Calculated properties

Q: What does PET-OMat-S (machine-learned potential) give for Hf2ZrCN2 (Immm, orthorhombic)?
A: The formation energy is -1.58 eV per atom.